{"formula": "gas-phase dissociative electron attachment e⁻ + La(vinyl)Cl2 → La(vinyl)Cl⁻ (rearranged) + Cl", "xc": "B2GP-PLYP-D3(BJ)//ωB97X-D3(BJ)", "remark": "not checked against measurements", "thermochemical threshold Eth(0 K) [eV]": 4.50}
{"formula": "an isolated pair of neutral As and Rb atoms", "case": "lowest electronic state found, relative to the separate atoms", "xc": "scalar-relativistic Hartree-Fock", "remark": "not checked against measurements", "V(r = 2.2 Å) [eV]": 3.525, "V(r = 2.4 Å) [eV]": 1.749, "V(r = 2.6 Å) [eV]": 0.767, "V(r = 2.8 Å) [eV]": 0.271}